DFT results

Q: What does r2SCAN on HSE06 geometries give for the Hf-vacancy pair (HfSi–VO) in alpha-quartz SiO2 (space group P3221, #154) (charge -1, spin 1/2, about C1 symmetry, nucleus: O with 2 Si at 1.61 to 1.62 Å, 3.5 Å from the atom with the most spin) (remark: a lower, rearranged state exists; in a test radical the isotropic part was over 25% off the all-electron value)?
A: The ¹⁷O isotropic hyperfine coupling constant is -20.4 MHz and the electron–nuclear dipolar coupling constant T for ¹⁷O (A∥ = A_iso + 2T) is -1.23 MHz.